Relaxed structures from a DFT study of a Ga vacancy near the interface of pseudomorphic Al0.5Ga0.5N on GaN(0001)

They can include metastable forms and reference structures, such as a clean host or a free molecule. Learned potentials proposed many of the starting structures, and made any amorphous part.

A periodic cell (Al40Ga119N160, charge +1, net moment 4 μB), relaxed in r2SCAN:
319
Lattice="12.7344 0 0 0 11.0283 0 0 0 25.6158" pbc="T T T"
N 0 1.839 0.728
N 3.18 1.837 0.684
N 6.369 1.839 0.73
N 9.549 1.837 0.683
N 1.589 4.594 0.684
N 4.776 4.596 0.731
N 7.957 4.594 0.684
N 11.143 4.597 0.728
N 3.185 7.354 0.729
N 6.364 7.352 0.684
N 9.553 7.354 0.728
N 12.731 7.352 0.682
N 1.592 10.11 0.728
N 4.773 10.108 0.681
N 7.961 10.11 0.728
N 11.14 10.109 0.684
Ga 1.594 0.921 1.344
Ga 4.769 0.914 1.329
Ga 7.965 0.921 1.344
Ga 11.136 0.916 1.334
Ga 0.003 3.678 1.344
Ga 3.176 3.673 1.331
Ga 6.373 3.679 1.343
Ga 9.546 3.672 1.332
Ga 1.584 6.431 1.329
Ga 4.78 6.437 1.343
Ga 7.955 6.431 1.329
Ga 11.147 6.437 1.345
Ga 3.187 9.195 1.343
Ga 6.362 9.189 1.331
Ga 9.556 9.194 1.346
Ga 12.727 9.188 1.334
N 1.59 0.919 3.302
N 4.772 0.914 3.292
N 7.963 0.919 3.302
N 11.14 0.919 3.297
N -0.001 3.676 3.302
N 3.18 3.675 3.299
N 6.369 3.677 3.307
N 9.55 3.674 3.294
N 1.586 6.434 3.291
N 4.776 6.435 3.307
N 7.959 6.434 3.291
N 11.143 6.435 3.304
N 3.184 9.194 3.302
N 6.365 9.191 3.294
N 9.553 9.192 3.304
N 12.731 9.19 3.297
Ga 3.183 1.832 3.919
Ga 6.366 1.831 3.916
Ga 9.552 1.839 3.93
Ga 12.732 1.838 3.926
Ga 1.586 4.599 3.919
Ga 4.774 4.595 3.909
Ga 7.965 4.599 3.919
Ga 11.141 4.596 3.925
Ga 3.176 7.355 3.915
Ga 6.373 7.356 3.919
Ga 9.551 7.353 3.925
Ga 12.732 7.354 3.929
Ga 1.588 10.109 3.925
Ga 4.775 10.107 3.928
Ga 7.959 10.109 3.925
Ga 11.143 10.111 3.93
N 0 1.84 5.891
N 3.185 1.831 5.88
N 6.364 1.83 5.878
N 9.549 1.84 5.892
N 1.587 4.601 5.88
N 4.775 4.595 5.899
N 7.963 4.601 5.879
N 11.142 4.596 5.889
N 3.175 7.353 5.878
N 6.374 7.354 5.879
N 9.551 7.354 5.889
N 12.733 7.354 5.891
N 1.59 10.109 5.889
N 4.775 10.105 5.892
N 7.959 10.109 5.889
N 11.142 10.112 5.891
Ga 1.59 0.918 6.516
Ga 4.775 0.915 6.514
Ga 7.959 0.918 6.515
Ga 11.142 0.921 6.52
Ga 3.18 3.674 6.476
Ga 6.37 3.673 6.475
Ga 9.552 3.678 6.515
Ga 12.732 3.677 6.515
Ga 1.588 6.435 6.514
Ga 4.774 6.438 6.475
Ga 7.962 6.435 6.513
Ga 11.141 6.434 6.518
Ga 3.179 9.189 6.515
Ga 6.369 9.19 6.515
Ga 9.551 9.192 6.518
Ga 12.732 9.192 6.518
N 2.976 3.556 8.402
N 6.574 3.554 8.403
N 4.773 6.673 8.404
N 1.584 0.913 8.481
N 4.774 0.907 8.48
N 7.964 0.912 8.48
N 11.142 0.922 8.48
N 9.558 3.676 8.478
N 12.725 3.676 8.481
N 1.581 6.438 8.479
N 7.967 6.438 8.479
N 11.141 6.434 8.482
N 3.175 9.196 8.482
N 6.373 9.196 8.479
N 9.554 9.192 8.481
N 12.729 9.192 8.479
Ga 3.191 1.79 9.139
Ga 6.358 1.788 9.14
Ga 9.554 1.839 9.116
Ga 12.729 1.838 9.119
Ga 1.556 4.626 9.138
Ga 7.996 4.626 9.138
Ga 11.141 4.602 9.122
Ga 3.134 7.366 9.141
Ga 6.413 7.367 9.138
Ga 9.56 7.359 9.12
Ga 12.722 7.36 9.118
Ga 1.577 10.105 9.122
Ga 4.775 10.096 9.118
Ga 7.969 10.105 9.122
Ga 11.143 10.114 9.116
N 3.184 1.829 11.078
N 6.363 1.825 11.083
N 9.552 1.841 11.07
N 12.73 1.838 11.077
N 1.585 4.601 11.078
N 7.967 4.601 11.077
N 11.138 4.596 11.077
N 0 7.353 11.072
N 3.17 7.355 11.083
N 6.376 7.357 11.078
N 9.547 7.35 11.078
N 1.584 10.106 11.077
N 4.776 10.108 11.073
N 7.959 10.106 11.077
N 11.143 10.111 11.071
N 4.771 4.593 11.337
Ga 1.58 0.913 11.715
Ga 4.771 0.911 11.735
Ga 7.97 0.912 11.714
Ga 11.139 0.916 11.72
Ga 3.134 3.648 11.732
Ga 6.412 3.65 11.716
Ga 9.557 3.672 11.725
Ga 12.724 3.674 11.715
Ga 1.581 6.435 11.735
Ga 7.962 6.435 11.735
Ga 11.142 6.436 11.714
Ga 4.775 6.486 11.717
Ga 3.178 9.201 11.716
Ga 6.368 9.199 11.727
Ga 9.555 9.19 11.712
Ga 12.727 9.188 11.723
N 1.62 0.936 13.661
N 4.742 0.899 13.69
N 7.99 0.936 13.661
N 11.11 0.901 13.683
N 0.028 3.694 13.661
N 3.142 3.652 13.695
N 6.404 3.689 13.669
N 9.519 3.658 13.685
N 1.557 6.415 13.69
N 7.928 6.416 13.69
N 4.805 6.459 13.669
N 11.172 6.451 13.662
N 3.212 9.209 13.662
N 6.336 9.173 13.686
N 9.582 9.208 13.661
N 12.701 9.172 13.685
Al 3.179 1.83 14.279
Ga 6.369 1.831 14.291
Al 9.551 1.838 14.273
Ga 12.732 1.838 14.286
Al 1.583 4.596 14.279
Ga 4.774 4.595 14.282
Al 7.964 4.597 14.278
Ga 11.142 4.597 14.287
Ga 3.177 7.357 14.291
Al 6.371 7.356 14.278
Ga 9.554 7.355 14.288
Al 12.73 7.354 14.275
Ga 1.588 10.109 14.288
Al 4.774 10.106 14.276
Ga 7.962 10.109 14.287
Al 11.141 10.11 14.272
N 3.149 1.817 16.167
N 9.516 1.819 16.163
N 0.028 1.855 16.239
N 6.395 1.854 16.241
N 1.556 4.576 16.167
N 4.803 4.612 16.235
N 7.925 4.576 16.166
N 11.17 4.612 16.24
N 6.333 7.333 16.166
N 12.699 7.333 16.165
N 3.211 7.369 16.241
N 9.579 7.369 16.24
N 1.619 10.126 16.24
N 4.741 10.089 16.166
N 7.987 10.126 16.239
N 11.108 10.09 16.163
Al 1.593 0.921 16.811
Ga 4.766 0.913 16.816
Al 7.963 0.921 16.81
Ga 11.133 0.914 16.814
Al 0.002 3.678 16.811
Ga 3.174 3.671 16.815
Al 6.37 3.679 16.809
Ga 9.542 3.67 16.815
Ga 1.58 6.429 16.816
Al 4.778 6.435 16.809
Ga 7.95 6.429 16.816
Al 11.146 6.436 16.81
Al 3.186 9.193 16.811
Ga 6.358 9.186 16.816
Al 9.555 9.193 16.809
Ga 12.724 9.186 16.814
N 1.625 0.939 18.7
N 7.992 0.939 18.7
N 0.033 3.696 18.7
N 6.4 3.696 18.699
N 4.809 6.453 18.699
N 11.176 6.453 18.7
N 3.217 9.21 18.7
N 9.584 9.21 18.699
N 4.742 0.9 18.77
N 11.109 0.9 18.768
N 3.15 3.658 18.769
N 9.517 3.657 18.769
N 1.558 6.414 18.77
N 7.925 6.414 18.769
N 6.334 9.171 18.77
N 12.701 9.172 18.769
Ga 0.006 1.842 19.342
Al 3.177 1.835 19.341
Ga 6.374 1.843 19.342
Al 9.545 1.835 19.341
Al 1.586 4.592 19.341
Ga 4.782 4.599 19.343
Al 7.953 4.592 19.341
Ga 11.149 4.599 19.342
Al 6.361 7.349 19.341
Al 12.728 7.35 19.341
Ga 3.19 7.356 19.342
Ga 9.557 7.357 19.342
Ga 1.598 10.113 19.342
Al 4.769 10.106 19.341
Ga 7.966 10.114 19.342
Al 11.136 10.107 19.34
N 3.147 1.818 21.231
N 9.514 1.817 21.23
N 1.555 4.574 21.231
N 7.922 4.574 21.231
N 6.33 7.331 21.231
N 12.698 7.332 21.231
N 4.739 10.089 21.231
N 11.106 10.089 21.23
N 0.03 1.856 21.301
N 6.397 1.856 21.301
N 4.805 4.613 21.301
N 11.172 4.613 21.301
N 3.214 7.37 21.301
N 9.581 7.37 21.3
N 1.622 10.127 21.301
N 7.989 10.127 21.3
Al 1.595 0.922 21.87
Ga 4.765 0.914 21.869
Al 7.962 0.922 21.87
Ga 11.132 0.914 21.869
Al 0.003 3.679 21.87
Ga 3.173 3.671 21.869
Al 6.37 3.679 21.87
Ga 9.541 3.671 21.869
Ga 1.582 6.428 21.869
Al 4.779 6.436 21.87
Ga 7.949 6.428 21.869
Al 11.146 6.436 21.87
Al 3.187 9.193 21.87
Ga 6.357 9.185 21.869
Al 9.554 9.193 21.87
Ga 12.724 9.185 21.869
N 1.627 0.94 23.764
N 4.74 0.899 23.828
N 7.994 0.94 23.764
N 11.107 0.899 23.827
N 0.035 3.697 23.764
N 3.148 3.656 23.828
N 6.402 3.697 23.765
N 9.516 3.656 23.827
N 1.557 6.413 23.828
N 7.924 6.413 23.828
N 4.81 6.454 23.765
N 11.178 6.454 23.764
N 3.218 9.211 23.764
N 6.332 9.17 23.827
N 9.586 9.211 23.764
N 12.699 9.171 23.827
Ga 0.004 1.841 24.39
Al 3.179 1.836 24.399
Ga 6.372 1.841 24.391
Al 9.548 1.836 24.399
Al 1.588 4.593 24.399
Ga 4.779 4.598 24.391
Al 7.956 4.593 24.399
Ga 11.147 4.598 24.39
Ga 3.188 7.355 24.391
Al 6.364 7.351 24.399
Ga 9.556 7.356 24.39
Al 12.73 7.351 24.398
Ga 1.595 10.112 24.39
Al 4.772 10.107 24.398
Ga 7.964 10.112 24.39
Al 11.139 10.108 24.399

A periodic cell (Al40Ga119N160, charge +4, net moment 1 μB), relaxed in r2SCAN:
319
Lattice="12.7344 0 0 0 11.0283 0 0 0 25.6158" pbc="T T T"
N 0.012 1.841 0.739
N 3.186 1.836 0.691
N 9.559 1.834 0.687
N 1.596 4.598 0.692
N 7.965 4.594 0.707
N 11.158 4.597 0.734
N 0.007 7.352 0.694
N 3.187 7.354 0.738
N 6.37 7.353 0.69
N 9.561 7.353 0.735
N 1.601 10.112 0.741
N 4.777 10.104 0.697
N 7.965 10.103 0.736
N 11.149 10.108 0.689
N 6.374 1.836 0.756
N 4.786 4.595 0.757
Ga 1.603 0.921 1.344
Ga 4.765 0.909 1.318
Ga 7.982 0.911 1.323
Ga 11.151 0.914 1.321
Ga 0.016 3.679 1.34
Ga 3.174 3.668 1.312
Ga 6.383 3.676 1.333
Ga 9.568 3.668 1.31
Ga 1.591 6.431 1.331
Ga 4.783 6.448 1.325
Ga 7.961 6.443 1.314
Ga 11.157 6.437 1.335
Ga 0.002 9.188 1.326
Ga 3.189 9.191 1.344
Ga 6.367 9.186 1.328
Ga 9.567 9.193 1.334
N 1.612 0.923 3.323
N 4.766 0.906 3.309
N 7.986 0.899 3.303
N 11.159 0.917 3.298
N 0.024 3.676 3.318
N 3.181 3.669 3.299
N 9.582 3.666 3.293
N 1.601 6.428 3.319
N 4.78 6.444 3.307
N 7.963 6.448 3.304
N 11.156 6.433 3.308
N 0.011 9.191 3.303
N 3.189 9.183 3.324
N 6.37 9.178 3.315
N 9.567 9.19 3.307
N 6.389 3.668 3.369
Ga 6.381 1.775 3.845
Ga 4.752 4.611 3.831
Ga 8.026 4.618 3.848
Ga 0.013 1.835 3.918
Ga 3.189 1.845 3.932
Ga 9.575 1.827 3.908
Ga 1.603 4.596 3.931
Ga 11.172 4.597 3.911
Ga 6.366 7.347 3.927
Ga 0.008 7.359 3.918
Ga 3.185 7.351 3.928
Ga 9.571 7.357 3.908
Ga 1.597 10.111 3.923
Ga 4.778 10.094 3.923
Ga 7.971 10.087 3.913
Ga 11.158 10.11 3.915
N 0.021 1.838 5.894
N 6.388 1.795 5.886
N 9.566 1.827 5.887
N 3.211 1.879 5.946
N 1.638 4.595 5.934
N 4.802 4.585 5.865
N 8.012 4.6 5.884
N 11.174 4.593 5.891
N 3.207 7.328 5.933
N 6.344 7.315 5.941
N 9.556 7.345 5.887
N 0.007 7.361 5.892
N 1.611 10.12 5.903
N 4.782 10.102 5.902
N 7.956 10.082 5.895
N 11.152 10.11 5.887
Ga 6.412 3.654 6.006
Ga 1.609 0.931 6.521
Ga 4.778 0.905 6.494
Ga 7.995 0.888 6.483
Ga 11.168 0.913 6.507
Ga 0.029 3.669 6.504
Ga 3.24 3.717 6.522
Ga 9.599 3.656 6.481
Ga 1.581 6.444 6.516
Ga 4.765 6.372 6.517
Ga 7.973 6.44 6.488
Ga 11.155 6.435 6.502
Ga 0.01 9.202 6.51
Ga 3.187 9.184 6.508
Ga 6.363 9.17 6.515
Ga 9.569 9.186 6.494
N 4.777 0.915 8.466
N 7.987 0.884 8.46
N 11.166 0.932 8.472
N 1.66 0.989 8.492
N 9.587 3.649 8.455
N 0.058 3.677 8.475
N 7.941 6.425 8.459
N 11.135 6.433 8.474
N 1.55 6.459 8.477
N 6.33 9.102 8.489
N 0.011 9.225 8.475
N 3.182 9.161 8.477
N 9.563 9.192 8.464
N 3.424 3.95 8.659
N 4.652 6.1 8.66
Ga 0.021 1.842 9.128
Ga 9.584 1.814 9.129
Ga 11.216 4.604 9.117
Ga 9.583 7.39 9.12
Ga 12.705 7.397 9.122
Ga 4.75 10.043 9.13
Ga 7.966 10.02 9.119
Ga 1.597 10.142 9.122
Ga 11.155 10.13 9.117
Ga 6.39 1.455 9.219
Ga 3.248 1.877 9.171
Ga 1.555 4.675 9.157
Ga 8.303 4.762 9.209
Ga 6.354 7.267 9.167
Ga 3.081 7.361 9.161
N 4.425 4.802 9.264
N 4.638 4.679 10.697
N 6.348 1.842 11.048
N 7.946 4.61 11.037
N 9.543 1.843 11.062
N 3.182 1.861 11.079
N 12.721 1.851 11.072
N 1.55 4.629 11.074
N 11.116 4.604 11.06
N 3.133 7.382 11.079
N 6.348 7.356 11.075
N 9.524 7.357 11.061
N 12.708 7.373 11.064
N 1.576 10.131 11.067
N 4.763 10.126 11.064
N 7.936 10.114 11.06
N 11.128 10.121 11.061
Ga 6.355 3.687 11.606
Ga 1.566 0.93 11.726
Ga 7.986 0.912 11.738
Ga 11.14 0.918 11.734
Ga 3.104 3.685 11.692
Ga 9.562 3.657 11.748
Ga 12.702 3.679 11.731
Ga 11.127 6.447 11.722
Ga 4.729 6.501 11.68
Ga 3.155 9.225 11.733
Ga 6.35 9.208 11.737
Ga 9.547 9.202 11.722
Ga 12.715 9.208 11.731
Ga 4.736 0.915 11.758
Ga 1.543 6.463 11.754
Ga 7.944 6.471 11.754
N 6.354 3.723 13.54
N 3.147 3.683 13.627
N 4.785 6.446 13.601
N 4.731 0.912 13.678
N 11.096 0.913 13.678
N 1.611 0.953 13.654
N 7.972 0.95 13.652
N 0.013 3.706 13.657
N 9.497 3.667 13.673
N 1.539 6.431 13.685
N 7.911 6.425 13.673
N 11.155 6.462 13.653
N 3.202 9.222 13.658
N 6.319 9.179 13.674
N 9.565 9.22 13.653
N 12.689 9.187 13.678
Al 9.54 1.845 14.287
Ga 12.72 1.849 14.301
Al 3.167 1.853 14.273
Ga 6.351 1.86 14.274
Al 1.571 4.612 14.275
Ga 4.755 4.61 14.278
Al 7.933 4.605 14.255
Ga 11.128 4.612 14.303
Ga 3.164 7.365 14.29
Al 6.346 7.359 14.269
Ga 9.542 7.367 14.302
Al 12.712 7.37 14.287
Ga 1.576 10.124 14.302
Al 4.761 10.115 14.289
Ga 7.945 10.115 14.302
Al 11.129 10.121 14.283
N 3.139 1.835 16.149
N 7.901 4.578 16.134
N 6.314 7.338 16.146
N 9.505 1.827 16.16
N 0.017 1.863 16.238
N 6.384 1.875 16.211
N 1.55 4.582 16.152
N 4.794 4.62 16.212
N 11.156 4.621 16.237
N 12.687 7.342 16.165
N 3.205 7.376 16.226
N 9.563 7.376 16.237
N 1.611 10.136 16.238
N 4.731 10.102 16.163
N 7.973 10.136 16.236
N 11.095 10.098 16.163
Al 1.587 0.933 16.817
Ga 4.755 0.928 16.817
Al 7.95 0.933 16.813
Ga 11.122 0.921 16.827
Ga 3.163 3.681 16.823
Al 6.358 3.689 16.815
Ga 9.524 3.68 16.819
Al 12.727 3.687 16.817
Ga 1.571 6.436 16.821
Al 4.767 6.444 16.815
Ga 7.932 6.432 16.815
Al 11.134 6.445 16.822
Al 3.177 9.202 16.818
Ga 6.345 9.191 16.824
Al 9.543 9.202 16.821
Ga 12.713 9.195 16.827
N 1.622 0.948 18.7
N 7.981 0.948 18.697
N 0.027 3.705 18.7
N 6.392 3.704 18.696
N 4.802 6.457 18.697
N 11.168 6.46 18.703
N 3.211 9.215 18.7
N 9.576 9.217 18.703
N 4.737 0.909 18.764
N 11.102 0.908 18.772
N 3.146 3.666 18.767
N 9.507 3.665 18.766
N 1.553 6.421 18.767
N 7.916 6.418 18.763
N 6.327 9.175 18.769
N 12.695 9.179 18.772
Ga 0.001 1.85 19.349
Al 3.173 1.842 19.348
Al 9.536 1.842 19.346
Al 1.58 4.599 19.347
Al 7.945 4.598 19.348
Ga 11.141 4.606 19.348
Ga 3.184 7.363 19.35
Al 6.354 7.353 19.347
Ga 9.549 7.362 19.348
Al 12.722 7.356 19.347
Ga 1.593 10.121 19.349
Al 4.763 10.113 19.345
Ga 7.958 10.121 19.349
Al 11.13 10.113 19.349
Ga 6.367 1.85 19.351
Ga 4.776 4.606 19.353
N 3.147 1.823 21.238
N 9.511 1.823 21.237
N 1.555 4.579 21.236
N 7.919 4.578 21.238
N 6.328 7.335 21.237
N 12.697 7.336 21.236
N 4.737 10.095 21.235
N 11.104 10.093 21.237
N 0.029 1.86 21.305
N 6.395 1.861 21.309
N 4.804 4.617 21.309
N 11.17 4.616 21.306
N 3.213 7.374 21.307
N 9.577 7.373 21.306
N 1.621 10.132 21.306
N 7.986 10.132 21.306
Al 1.594 0.925 21.873
Ga 4.764 0.918 21.874
Al 7.96 0.926 21.875
Ga 11.132 0.918 21.87
Al 0.003 3.682 21.872
Ga 3.172 3.675 21.874
Al 6.369 3.683 21.879
Ga 9.539 3.676 21.873
Ga 1.58 6.433 21.871
Al 4.777 6.439 21.877
Ga 7.947 6.431 21.873
Al 11.145 6.44 21.872
Al 3.185 9.197 21.873
Ga 6.354 9.19 21.87
Al 9.552 9.197 21.872
Ga 12.724 9.189 21.872
N 1.629 0.942 23.772
N 4.744 0.9 23.841
N 7.995 0.941 23.776
N 11.112 0.902 23.834
N 0.039 3.699 23.771
N 3.153 3.659 23.841
N 6.405 3.698 23.782
N 9.518 3.659 23.839
N 1.559 6.416 23.835
N 7.926 6.414 23.84
N 4.811 6.454 23.778
N 11.181 6.457 23.771
N 3.22 9.213 23.773
N 6.333 9.172 23.834
N 9.588 9.213 23.771
N 12.704 9.173 23.836
Ga 0.008 1.843 24.387
Al 3.182 1.837 24.396
Ga 6.373 1.84 24.392
Al 9.553 1.837 24.393
Al 1.59 4.598 24.396
Ga 4.782 4.599 24.392
Al 7.96 4.596 24.401
Ga 11.153 4.601 24.384
Al 0.001 7.354 24.398
Ga 3.186 7.358 24.387
Al 6.367 7.354 24.394
Ga 9.56 7.357 24.384
Ga 1.598 10.115 24.389
Al 4.774 10.107 24.399
Ga 7.965 10.11 24.384
Al 11.144 10.11 24.395

A periodic cell (Al40Ga119N160, charge +1, net moment 2 μB), relaxed in r2SCAN:
319
Lattice="12.7344 0 0 0 11.0283 0 0 0 25.6158" pbc="T T T"
N 3.174 1.829 0.685
N 6.361 1.838 0.735
N 9.541 1.834 0.687
N 12.729 1.835 0.732
N 1.58 4.592 0.684
N 4.769 4.593 0.733
N 7.949 4.592 0.688
N 11.137 4.594 0.731
N 3.181 7.349 0.735
N 6.36 7.35 0.689
N 12.73 7.347 0.687
N 9.549 7.353 0.732
N 1.589 10.104 0.733
N 4.768 10.106 0.69
N 7.955 10.11 0.734
N 11.136 10.105 0.686
Ga 1.589 0.915 1.347
Ga 4.763 0.914 1.338
Ga 11.129 0.912 1.335
Ga 3.166 3.666 1.323
Ga 6.364 3.678 1.347
Ga 9.538 3.67 1.334
Ga 12.73 3.675 1.346
Ga 1.582 6.426 1.337
Ga 4.776 6.432 1.347
Ga 7.951 6.43 1.333
Ga 11.143 6.434 1.347
Ga 6.357 9.187 1.338
Ga 9.55 9.193 1.349
Ga 12.724 9.183 1.337
Ga 7.956 0.921 1.351
Ga 3.184 9.189 1.351
N 1.581 0.908 3.309
N 4.763 0.918 3.309
N 7.945 0.922 3.314
N 11.127 0.913 3.299
N 3.158 3.661 3.285
N 6.353 3.68 3.314
N 9.535 3.673 3.3
N 12.722 3.67 3.307
N 1.589 6.423 3.307
N 4.774 6.423 3.314
N 7.955 6.434 3.299
N 11.14 6.431 3.307
N 3.183 9.181 3.314
N 6.358 9.188 3.306
N 9.544 9.193 3.309
N 12.726 9.181 3.301
Ga 3.166 1.832 3.928
Ga 6.354 1.842 3.933
Ga 9.541 1.836 3.933
Ga 12.72 1.828 3.926
Ga 1.579 4.582 3.927
Ga 4.738 4.575 3.906
Ga 7.951 4.599 3.924
Ga 11.129 4.592 3.926
Ga 3.182 7.343 3.932
Ga 12.733 7.345 3.934
Ga 6.367 7.351 3.926
Ga 9.55 7.354 3.927
Ga 1.585 10.096 3.931
Ga 4.769 10.108 3.937
Ga 7.951 10.111 3.934
Ga 11.139 10.105 3.933
N 3.154 1.823 5.897
N 9.533 1.839 5.896
N 12.717 1.822 5.886
N 6.345 1.869 5.914
N 1.566 4.574 5.896
N 4.694 4.553 5.885
N 7.937 4.607 5.893
N 11.12 4.591 5.89
N 0.011 7.336 5.897
N 3.204 7.326 5.912
N 6.366 7.346 5.896
N 9.557 7.36 5.89
N 1.595 10.082 5.895
N 4.77 10.116 5.902
N 7.947 10.121 5.902
N 11.143 10.102 5.894
Ga 1.563 0.889 6.519
Ga 4.756 0.928 6.52
Ga 7.936 0.938 6.527
Ga 11.124 0.911 6.521
Ga 6.32 3.724 6.472
Ga 9.53 3.677 6.518
Ga 12.701 3.656 6.517
Ga 1.599 6.411 6.519
Ga 4.796 6.377 6.47
Ga 7.973 6.447 6.52
Ga 11.145 6.429 6.521
Ga 3.19 9.169 6.527
Ga 6.359 9.192 6.52
Ga 9.546 9.2 6.524
Ga 12.732 9.174 6.525
Ga 3.115 3.635 6.571
N 1.57 0.879 8.475
N 11.11 0.913 8.477
N 4.721 0.991 8.478
N 7.882 1.001 8.49
N 12.713 3.648 8.472
N 9.517 3.689 8.478
N 6.205 3.989 8.475
N 4.969 6.153 8.473
N 1.658 6.343 8.476
N 11.166 6.431 8.481
N 8.011 6.477 8.478
N 3.228 9.104 8.49
N 0.015 9.157 8.482
N 6.349 9.198 8.481
N 9.539 9.225 8.483
N 5.201 4.851 9.005
Ga 12.709 1.809 9.111
Ga 3.102 1.94 9.063
Ga 6.278 1.929 9.141
Ga 9.529 1.85 9.121
Ga 1.656 4.467 9.061
Ga 11.142 4.594 9.118
Ga 7.997 4.676 9.145
Ga 3.234 7.242 9.139
Ga 0.044 7.312 9.116
Ga 6.451 7.376 9.143
Ga 9.596 7.388 9.124
Ga 1.612 10.065 9.117
Ga 4.761 10.135 9.121
Ga 11.155 10.105 9.116
Ga 7.941 10.152 9.118
N 3.174 1.86 11.027
N 1.611 4.574 11.025
N 9.552 1.847 11.069
N 12.729 1.829 11.064
N 6.357 1.872 11.07
N 7.971 4.613 11.075
N 11.147 4.595 11.069
N 0.029 7.341 11.063
N 3.214 7.335 11.067
N 6.386 7.369 11.074
N 9.566 7.362 11.077
N 1.603 10.098 11.067
N 4.782 10.13 11.065
N 7.959 10.126 11.069
N 11.156 10.108 11.066
N 4.778 4.6 11.326
Ga 1.593 0.917 11.688
Ga 4.76 0.942 11.705
Ga 7.957 0.936 11.703
Ga 11.14 0.916 11.717
Ga 0.009 3.67 11.689
Ga 3.17 3.666 11.731
Ga 6.393 3.691 11.74
Ga 9.561 3.68 11.724
Ga 1.611 6.408 11.702
Ga 7.977 6.449 11.737
Ga 11.161 6.435 11.707
Ga 4.803 6.454 11.739
Ga 0.009 9.181 11.713
Ga 3.197 9.189 11.7
Ga 6.371 9.211 11.722
Ga 9.559 9.204 11.707
N 1.63 0.938 13.64
N 0.04 3.697 13.642
N 3.222 9.208 13.647
N 4.744 0.91 13.668
N 7.991 0.945 13.651
N 11.114 0.904 13.677
N 3.147 3.653 13.698
N 6.421 3.695 13.687
N 9.528 3.664 13.682
N 1.573 6.41 13.666
N 7.937 6.423 13.689
N 4.82 6.472 13.686
N 11.183 6.454 13.654
N 6.343 9.182 13.679
N 9.587 9.216 13.654
N 12.71 9.171 13.674
Ga 0.008 1.841 14.271
Al 3.183 1.838 14.272
Ga 6.371 1.84 14.288
Al 9.555 1.842 14.267
Al 1.595 4.595 14.272
Ga 4.782 4.6 14.276
Al 7.973 4.602 14.284
Ga 11.155 4.598 14.277
Al 0.012 7.352 14.261
Ga 3.189 7.357 14.286
Al 6.379 7.365 14.283
Ga 9.565 7.361 14.283
Ga 1.599 10.112 14.272
Al 4.778 10.116 14.262
Ga 7.967 10.119 14.281
Al 11.15 10.112 14.264
N 3.153 1.818 16.162
N 9.52 1.822 16.159
N 0.034 1.858 16.228
N 6.399 1.855 16.24
N 1.56 4.579 16.162
N 4.808 4.615 16.235
N 7.934 4.582 16.171
N 11.178 4.614 16.233
N 6.343 7.34 16.171
N 12.709 7.334 16.154
N 3.215 7.373 16.238
N 9.588 7.374 16.236
N 1.625 10.129 16.228
N 4.745 10.094 16.155
N 7.994 10.131 16.235
N 11.115 10.092 16.157
Al 1.598 0.922 16.804
Ga 4.769 0.915 16.813
Al 7.967 0.925 16.807
Ga 11.139 0.917 16.806
Al 0.008 3.68 16.805
Ga 3.179 3.673 16.808
Al 6.375 3.682 16.805
Ga 9.55 3.673 16.812
Ga 1.587 6.43 16.812
Al 4.784 6.439 16.804
Ga 7.959 6.434 16.817
Al 11.154 6.438 16.803
Al 3.191 9.197 16.804
Ga 6.363 9.193 16.813
Al 9.561 9.197 16.805
Ga 12.731 9.187 16.806
N 1.627 0.94 18.696
N 7.996 0.941 18.699
N 0.036 3.696 18.697
N 6.404 3.698 18.698
N 4.812 6.455 18.697
N 11.18 6.454 18.696
N 3.22 9.213 18.696
N 9.587 9.212 18.697
N 4.744 0.901 18.769
N 11.112 0.902 18.764
N 3.153 3.658 18.766
N 9.522 3.658 18.769
N 1.561 6.416 18.768
N 7.93 6.417 18.772
N 6.336 9.175 18.769
N 12.704 9.172 18.764
Ga 0.008 1.843 19.339
Al 3.179 1.836 19.338
Ga 6.376 1.844 19.34
Al 9.548 1.836 19.338
Al 1.589 4.593 19.338
Ga 4.784 4.601 19.338
Al 7.956 4.593 19.338
Ga 11.152 4.601 19.34
Ga 3.193 7.358 19.339
Al 6.364 7.352 19.339
Ga 9.562 7.359 19.34
Al 12.732 7.351 19.338
Ga 1.6 10.114 19.338
Al 4.771 10.108 19.34
Ga 7.968 10.115 19.34
Al 11.14 10.108 19.336
N 3.147 1.817 21.23
N 9.515 1.817 21.231
N 1.555 4.574 21.23
N 7.923 4.574 21.231
N 6.331 7.332 21.231
N 12.698 7.332 21.23
N 4.739 10.088 21.232
N 11.107 10.089 21.229
N 0.03 1.856 21.3
N 6.397 1.856 21.301
N 4.805 4.613 21.301
N 11.173 4.613 21.3
N 3.214 7.371 21.3
N 9.582 7.371 21.301
N 1.622 10.127 21.3
N 7.99 10.127 21.301
Al 1.594 0.92 21.869
Ga 4.765 0.913 21.868
Al 7.962 0.922 21.87
Ga 11.132 0.913 21.868
Al 0.003 3.678 21.869
Ga 3.173 3.67 21.867
Al 6.37 3.679 21.869
Ga 9.541 3.671 21.868
Ga 1.582 6.428 21.867
Al 4.779 6.436 21.869
Ga 7.949 6.428 21.868
Al 11.146 6.436 21.87
Al 3.187 9.192 21.87
Ga 6.357 9.185 21.869
Al 9.554 9.193 21.87
Ga 12.724 9.185 21.868
N 1.623 0.937 23.765
N 4.738 0.897 23.829
N 7.99 0.939 23.767
N 11.104 0.898 23.829
N 0.032 3.695 23.765
N 3.145 3.654 23.83
N 6.399 3.696 23.767
N 9.512 3.655 23.829
N 1.555 6.412 23.828
N 7.922 6.413 23.83
N 4.808 6.453 23.767
N 11.176 6.453 23.766
N 3.217 9.209 23.767
N 6.33 9.169 23.831
N 9.583 9.211 23.766
N 12.697 9.169 23.829
Ga 0.001 1.839 24.391
Al 3.177 1.833 24.398
Ga 6.368 1.84 24.392
Al 9.544 1.835 24.4
Al 1.584 4.592 24.398
Ga 4.776 4.596 24.39
Al 7.952 4.592 24.4
Ga 11.143 4.596 24.391
Al 6.361 7.35 24.401
Al 12.729 7.349 24.401
Ga 3.185 7.353 24.392
Ga 9.553 7.355 24.391
Ga 1.593 10.109 24.392
Al 4.769 10.106 24.402
Ga 7.961 10.112 24.393
Al 11.137 10.106 24.401
